Simulation summary

We ran r2SCAN on a substitutional Co atom ($\mathrm{Co_{Ta}}$) in bcc Ta (substitution level 1/32) and found that its unit-cell parameter a is 3.289 angstrom, its average bond length at the dopant site (8 nearest neighbors) is 2.781 angstrom and its relative change in mean atomic volume is -1.381 %.
We ran r2SCAN on Al substituting for Si in Mo6GaSi [Pm-3] (1 in 4) and found that its unit-cell parameter a is 4.920 angstrom, its average bond length at the dopant site (12 nearest neighbors) is 2.764 angstrom and its relative change in mean atomic volume is 0.498 %.
When Hf$_{6}$RuGa$_{2}$ [P$\bar{6}$2m] is calculated with r2SCAN, the unit-cell parameter a is 7.832 angstrom and the unit-cell edge length c is 3.316 angstrom.
When Ag$_{4}$Zn$_{3}$ [I4/mmm] is calculated with r2SCAN, the unit-cell parameter a is 3.041 angstrom and the unit-cell edge length c is 23.92 angstrom.